Computed values

rSCAN predicts that monoclinic MgV₂O₆ (magnesium vanadium oxide) [C2/m] has an E_f of -2.70 eV per atom. Measurements on MgV2O6 (C2/m) find a formation enthalpy of -2202 kJ/mol (298 K).
HSE06 hybrid DFT predicts that a Zn dopant on an In site in rhombohedral Sc₃InS (scandium indium sulfide) [R3̄m] (1 out of 7) has a mean density of states in a window of roughly ±0.4 eV centred on E_F of 0.436 states/eV per atom.